Computed values

Formula, Space group, System, Method, Remark, Result
tetragonal CSi9, #82, -, HSE06, -, calculated smallest direct gap 1.688 eV
tetragonal SnAg2MgS4, #111, -1% (001) biaxial strain, r2SCAN, without LO-TO splitting, highest zone-center phonon 352 cm-1
TiAl, Pmma, -, PBEsol, -, transverse speed of sound in a polycrystal 4.158 km/s; elastic Debye temperature 548.9 K
orthorhombic GaTaHf, #69, -, PBEsol, -, volume 17.6 Å³/atom